Computed values

formula  symmetry  system  theory  remark  result  experiment
Ge3S4Se8Sn3  -  2D slab  r2SCAN+D3(BJ)  -  hole eff. mass (directional harmonic avg.) 0.370 m₀  -
TlInAs2P4Se12  P1  -  HSE  -  heat of formation -0.18 eV per atom  -
monoclinic Ba2LaO6Sb  C2/m  N_O (4-fold site), 1 of 24 replaced  GGA-PBEsol  -  calculated maximum bandgap in the neighbourhood of the Fermi energy 2.846 eV; calculated E_LUMO − E_HOMO 0.442 eV  -
scheelite-type BaWO4  I41/a  Ni substituting for W, 1 in 8  HSE  -  calculated maximum bandgap in the neighbourhood of the Fermi energy 1.829 eV; calculated E_LUMO − E_HOMO 1.803 eV; net magnetic moment of the simulation cell (spin only) 4 μB; largest atomic spin magnetic moment 1.217 μB  -
hexagonal NP2W3  P-62c  -  GGA-PBEsol  -  mean density of states in a window of roughly ±0.4 eV centred on E_F 0.495 states/eV per atom  -
Cs2KI3  P-3m1  (10-10) surface, 13.6 Å film  r²SCAN  -  ionisation energy 5.52 eV  -
cubic PPdSr  P213  Co_Pd, 1 of 8 replaced  r²SCAN  -  a 6.390 Å; average distance from the impurity site to the 3 nearest atoms 2.130 Å; relative variation of the volume per atom -1.640 %  -
tetragonal FeMn4Ni4Pt (110) surface  P4/m  18.8 Å thick film  GGA-PBEsol  doubtful: the cells may differ in a second way, such as a distortion that only some of them made, so their differences needn't come from the stated change  E_surf 2.18 J m⁻²  -
rhombohedral NiRu3ScY  R3m  -  r²SCAN  -  mean density of states in a window of roughly ±0.4 eV centred on E_F 0.789 states/eV per atom; energy relative to the composition-weighted average of Sc2Ru3Ni and Y2Ru3Ni in their R-3m forms 11.13 meV per atom  -
antiperovskite Sr3SnO  Pm-3m  -  HSE  -  calculated energy band gap 0.20 eV  -
Al2BP2As  I-4m2  (100) surface, 3.6 Å film  r²SCAN  -  average nearest-neighbor distance ⟨d_NN⟩ 2.102 Å; slab thickness d between the centres of the outermost atoms 5.901 Å; shortest interatomic distance d_min 1.868 Å  -
CoNi5Zn6  Cmmm  (010) surface, 17.4 Å film  r²SCAN  -  average nearest-neighbor distance ⟨d_NN⟩ 2.450 Å; slab thickness d between the centres of the outermost atoms 16.24 Å; shortest interatomic distance d_min 2.407 Å  -
hexagonal LuO2Rb (11-20) surface  P63/mmc  5.1 Å thick film  BEEF-vdW  -  ionisation energy 3.09 eV  -
Sc6Ge2PTe3  C2/m  (010) surface, 5.9 Å film  DFT-LDA  -  mean density of states in a window of roughly ±0.2 eV centred on E_F 0.949 states/eV per atom  -
alpha-MoB2  P6/mmm  Y substituting for Mo, 1 in 8  r²SCAN  -  mean density of states in a window of roughly ±0.4 eV centred on E_F 0.424 states/eV per atom  -
hexagonal Nb (10-10) surface  P63/mmc  4.7 Å thick film  EAM (force field)  -  E_surf 1.57 J m⁻²  Nb (Im-3m): mean surface energy 2.1 J/m² (high temperature, near melting point)
orthorhombic Ag2F5H2 (010) surface  Immm  4.8 Å thick film  SevenNet-0 (machine-learned potential)  -  E_surf 0.10 J m⁻²  -
monoclinic Pb2S3Se3Sn4  P2/m  Ga_Sn (site 1 of 2), 1 of 8 replaced  PET-OMAD-S (machine-learned potential)  -  substitutional energy 0.37 eV  -
triclinic AgCuGeS3  P1  -  r²SCAN  -  atomic volume 20.2 Å3/atom  -
tetragonal AuMgSc2  P4/mmm  Ag_Mg, dopant: Ag, 25%  HSE  -  mean density of states in a window of roughly ±0.4 eV centred on E_F 0.397 states/eV per atom  -
CoGaMnPt  -  (110)-oriented slab, ~8 Å thick, outermost Co replaced by Ni  HSE  -  mean density of states in a window of roughly ±0.2 eV centred on E_F 0.251 states/eV per atom; spin polarization around the Fermi energy -6.19 %; largest atomic spin magnetic moment 4.318 μB  -
BaSr2Pd  Cmcm  -  r²SCAN  -  mean density of states in a window of roughly ±0.2 eV centred on E_F 0.576 states/eV per atom  -
tetragonal AgBiOSe (101) surface  P4/nmm  3.7 Å thick film  GGA-PBEsol  -  calculated direct gap E_g,dir 0.854 eV  -
tetragonal Ga5MoSc2  I4mm  V_Sc[0], 32-atom host supercell, chemical potentials taken from the elemental phases  PET-OMat-S (machine-learned potential)  -  formation enthalpy 1.80 eV  -
Li4TeSeO8  P2221  -  GGA-PBEsol  -  Voigt–Reuss–Hill shear modulus 43.26 GPa; VRH Young's modulus 109.2 GPa; highest Γ-point phonon frequency of the simulation cell 778.6 cm-1; energy relative to the composition-weighted average of Li2TeO4 and Li2SeO4 in their P4122 forms 6.835 meV per atom; ν (Hill average) 0.262; aggregate compressional wave velocity V_P 5.679 km s⁻¹  -
Li2YLuF8  I-4  -  PET-MAD-S 1.6+D3(BJ) (machine-learned potential)  -  heat of formation -4.09 eV per atom  -
monoclinic Br3HgRb (110) surface  C2/m  8.3 Å thick film  rSCAN  -  CBM depth below vacuum 3.94 eV  -
cubic AlIrMgZr  F-43m  -  GGA-PBEsol  -  hole eff. mass (directional harmonic avg.) 0.617 m₀; Voigt–Reuss–Hill shear modulus 64.81 GPa; VRH Young's modulus 170.0 GPa; elastic tensor component C11 194.5 GPa; elastic tensor component C12 128.6 GPa  -
orthorhombic Hf2Lu5N8Sc  Immm  -  r²SCAN  -  heat of formation -2.12 eV per atom  -
AlB2Mn2 MAB phase  -  W_Mn, 1 of 10 replaced  MACE-MPA-0 (machine-learned potential)  -  substitutional energy 0.94 eV  -
tetragonal PRuSrZn  P4/nmm  V_Ru[0], simulation box of 32 atoms  vdW-DF2  -  mean density of states in a window of roughly ±0.4 eV centred on E_F 0.464 states/eV per atom  -
tetragonal La2MnPt9  P4/mmm  V_Pt[0] (site 2 of 4), simulation box of 24 atoms  PBEsol+DMFT  -  largest long-lived d-shell local moment in the paramagnetic state 4.015 μB; instantaneous d-shell moment (maximum over sites) 4.105 μB  -